First-principles data

With r2SCAN+rVV10, we obtain for a free-standing GeO2(100) thin film (rutile, P42/mnm, 6 cation layers) (2×2 supercell, 3 HF adsorbed on each surface per 51 Å² cell) (remark: not checked against measurements; sensitive to the arrangement of H) a cation interlayer distance d_1,2, counted from the higher-vacuum-level face of 2.207 angstrom, a cation interlayer distance d_2,3, counted from the higher-vacuum-level face of 2.199 angstrom, a cation interlayer distance d_3,4, counted from the higher-vacuum-level face of 2.200 angstrom, a cation interlayer distance d_4,5, counted from the higher-vacuum-level face of 2.200 angstrom and a cation interlayer distance d_5,6, counted from the higher-vacuum-level face of 2.202 angstrom.
Calculations on a vacuum-separated Hf0.5Zr0.5O2 (112) slab containing 8 cation planes and constructed from the tetragonal structure (space group P42/nmc) (layered order with alternate Hf and Zr planes, 3.6 × 3.6 × 5.2 Å reference cell for indices, -1.5% biaxial lattice strain, no surface passivation) with r2SCAN+rVV10 (remark: not checked against measurements) yield an interlayer spacing between cation layers 1 and 2 (numbered from the surface, averaged over both faces) of 1.583 angstrom, an interlayer spacing between cation layers 2 and 3 (numbered from the surface, averaged over both faces) of 1.970 angstrom, an interlayer spacing between cation layers 3 and 4 (numbered from the surface, averaged over both faces) of 1.934 angstrom and an interlayer spacing between cation layers 4 and 5 (numbered from the surface, averaged over both faces) of 1.791 angstrom.
With r2SCAN+rVV10, we obtain for a free-standing HfO2 slab (parent phase: antipolar orthorhombic Pbca, orientation: (211), cation layers: 5) (top and bottom surfaces each with 3 HF added per 89 Å², Miller indices of the 10.0 × 5.2 × 5.0 Å cell) (remark: not checked against measurements) an interlayer spacing between cation layers 1 and 2 (numbered from the surface, averaged over both faces) of 2.945 angstrom and an interlayer spacing between cation layers 2 and 3 (numbered from the surface, averaged over both faces) of 2.936 angstrom.